Computed values

Compound & Space group & Case & Method & Remark & Surface energy γ [J m-2] \\
\hline
MnCoAl2 & I4/mmm & (112) surface & r2SCAN & - & 1.71 \\
IrBa$_2$O$_5$(101) surface & Pnma & - & r2SCAN & - & 0.58 \\
kappa-AlFe$_3$C(100) surface & - & - & PBEsol & - & 2.40 \\
GaNaS$_2$(211) surface & I$\bar{4}$2d & - & r2SCAN & - & 0.54 \\
BaSr2O3 & P-3m1 & (10-11) surface & r2SCAN & - & 0.70 \\
CoBr$_2$(001) surface & Pna2$_1$ & - & r2SCAN & may be polar & 0.28 \\
Si$_{17}$As$_{12}$(111) surface & F$\bar{4}$3m & - & r2SCAN & - & 0.44 \\
Ti$_3$Sc$_2$Sb$_2$S$_{12}$(20$\bar{3}$) surface & C2/m & - & r2SCAN+rVV10 & may be polar & 0.54 \\